## Ba2Pt3CuSn4 [P-4m2], +1.5% uniaxial strain along [001]
PBEsol results
mean atomic volume: 23.6 Å^3/atom

## Ir4Zn3Si [I4/mmm]
vdW-DF-cx results
electronic density of states near the Fermi level (within about 0.2 eV): 0.240 states/eV per atom

## V2CoGa [Immm], +2.25% shear strain between [001] and [010]
PBEsol results
electronic density of states near the Fermi level (within about 0.2 eV): 0.888 states/eV per atom
Fermi-surface average of v_F: 2.521 10⁵ m/s
E(ε) − E(0): 1.659 meV per atom
shear stress: 1.932 GPa

## delafossite ScCuO2 [R-3m], +4.5% biaxial strain in the (0001) plane, other dimensions held
r2SCAN results
effective mass of electrons: 0.81 m₀